Simulation summary

Crystal & Space group & System & Functional & Remark & Result \\
\hline
β-Ga2O3 & C2/m & Zr on Ga's site next to interstitial O, charge -1, on the Ga site with 6 O at 1.94 to 2.07 Å, atom: O with 2 Ga at 1.91 to 1.92 Å, 1 Zr at 2.04 Å and 4 O at 2.29 to 2.46 Å, part of the defect & r2SCAN ΔSCF & such values missed their lab check & core-level O 1s binding-energy shift (relative to the mean over O's sites in the perfect crystal) -2.22 eV; initial-state part of the O 1s shift (relative to the mean over O's sites in the perfect crystal) -2.07 eV; final-state (screening) part of the O 1s shift (relative to the mean over O's sites in the perfect crystal) -0.15 eV \\
amorphous In-Ga-O with In:Ga = 1:5 & - & O atom (of a hydroxyl; neighbours Ga at 1.98 Å (which has 6 O), In at 2.23 Å (7 O); H at 0.964 Å; 0.96 Å from the defect) at interstitial H (charge -1; as a hydroxyl; nearest metals Ga at 2.6 Å, In at 2.7 Å, Ga at 2.8 Å, Ga at 3.1 Å and Ga at 3.2 Å) & r2SCAN ΔSCF & a learned potential made the glass; metals trap two of the electrons, and in HSE06 such forms are almost never as stable as charge +1; includes a lasting rearrangement of the glass; without the cell's charged background, about 0.2 eV higher per unit of positive charge & core-level O 1s binding-energy shift (relative to its element's mean in the defect-free film) 0.67 eV \\
amorphous Ga-Zn-O with Ga:Zn = 1:2 & - & O atom (neighbours Zn at 1.91 Å (which has 4 O), Zn at 1.96 Å (3 O), Zn at 2.00 Å (4 O), Zn at 2.14 Å (4 O); 2.91 Å from the defect) at an O vacancy (charge +2; the missing O was bonded to 3 Zn; nearest metals Zn at 1.8 Å, Zn at 1.9 Å, Ga at 3.0 Å, Ga at 3.1 Å and Ga at 3.2 Å) & LAK ΔSCF on r2SCAN geometries & not checked against measurements; a learned potential made the glass; includes a lasting rearrangement of the glass; without the cell's charged background, about 0.2 eV higher per unit of positive charge & core-level O 1s binding-energy shift (relative to its element's mean in the defect-free film) 0.09 eV \\
amorphous mixed oxide of indium, gallium and zinc in the atomic proportions 2:1:3 & - & O atom (of a hydroxyl; neighbours Zn at 1.98 Å (which has 4 O), In at 2.17 Å (6 O), Zn at 2.19 Å (5 O); H at 1.013 Å; 1.01 Å from the defect) at interstitial H (charge +1; as a hydroxyl; nearest metals Zn at 2.4 Å, Zn at 2.5 Å, In at 2.5 Å, Ga at 2.7 Å and In at 2.7 Å) & LAK ΔSCF on r2SCAN geometries & a learned potential made the glass; includes a lasting rearrangement of the glass; without the cell's charged background, about 0.2 eV higher per unit of positive charge & core-level O 1s binding-energy shift (relative to its element's mean in the defect-free film) 0.86 eV \\
non-crystalline Al$_{2}$O$_{3}$ carrying 7.2 fluorine atoms per nm² of surface & - & O atom (bonded to H and O; donating an H bond to F) of intact adsorbed H2O2, surface coverage 0.90 nm⁻² & HSE06 ΔSCF on r2SCAN+rVV10 geometries & not checked against measurements; one small patch, and a learned potential made the glass; the surface is metastable, as it has a lower form; a bond of the surface opens; less sure, as electrons probably drifted into a level that the hole pulls down & core-level O 1s binding-energy shift (relative to O bonded to H and O in gaseous H2O2) 0.43 eV \\
nitrided SiO2 on the polar faces of 4H-SiC & - & O atom (bonded to 3 Si at 1.75 to 1.76 Å; 4.2 Å from the defect's centre; 3.1 Å into the amorphous SiO2 from the interface at the Si face (0001) of 4H-SiC) at an O vacancy (charge +1; spin moment 1 μB; 5.4 Å into the amorphous SiO2 from the interface at the C face (000-1) of 4H-SiC) in a stack & r2SCAN ΔSCF on HSE06 geometries & atoms' shifts narrowly missed their lab check; one small model of the interface; the mean of any spin-split line; the carrier is trapped on other atoms nearby; not converged with the cell's size & core-level O 1s binding-energy shift (relative to the mean line inside the amorphous SiO2 without the defect) 1.87 eV \\
monoclinic hafnium oxide & #14 & (F$_{i}$–Nb$_{Hf}$) defect complex, charge 0, atom: O with 1 Nb at 1.95 Å and 2 Hf at 2.11 to 2.15 Å, 1.9 Å from the defect & PBEsol ΔSCF on r2SCAN geometries & such values missed their lab check & core-level O 1s binding-energy shift (relative to the same site in the perfect crystal) 0.31 eV; core-level O 1s binding-energy shift (relative to the mean over O's sites in the perfect crystal) 0.07 eV \\
distorted cubic TaN(100) without adsorbates & - & O atom (in CH3O; bonded to C, and to Ta of the surface) of reacted SiMe3(OMe) (split into C3H9Si (on N) and CH3O (on Ta)), surface coverage 0.65 nm⁻² & PBEsol ΔSCF on r2SCAN+rVV10 geometries & not checked against measurements; the thin slab distorts; the surface is metastable, as it has a lower form; the slab is probably too thin, so it may be 0.4 eV off; other products may be lower & core-level O 1s binding-energy shift (relative to O bonded to C and Si in gaseous SiMe3(OMe), after adding the adsorbate-free surface's work function) -2.58 eV \\